First-principles data

Co2Pt5Ge3Si5 (space group R3m, rhombohedral) by PBEsol => lattice parameter a 3.610 Å, length of lattice vector c 63.10 Å, crystal density 10.15 g/cc, nearest-neighbor distance averaged over all atoms 2.387 Å
ordered W0.5Mo0.5S2 (space group P-6m2, hexagonal) by rev-vdW-DF2 => lattice parameter a 3.169 Å, length of lattice vector c 12.36 Å, crystal density 6.304 g/cc, nearest-neighbor distance averaged over all atoms 2.413 Å